Calculated properties

compound	space group	functional	NN Li–Se separation [angstrom]	NN Sb–Se separation [angstrom]	NN Ag–Se separation [angstrom]
tetragonal Ag2 Li1 Sb1 Se4	I-4	r²SCAN+rVV10	2.50	2.52	2.62